DFT results

When MgTiCu4 (Cmmm) (on the lattice of MgTiAu4) is calculated with DFT (r2SCAN), the average nearest-neighbor distance ⟨dNN⟩ is 2.761 Å and the mean distance d_avg of the 10 nearest atoms from the Cu site is 2.835 Å. When SnZnAu2Te4 (I-4, #82) (fixed Au2ZnGeTe4 cell) is calculated with DFT (r2SCAN), the average nearest-neighbor distance ⟨dNN⟩ is 2.647 Å and the mean distance d_avg of the 4 nearest atoms from the Sn site is 2.772 Å.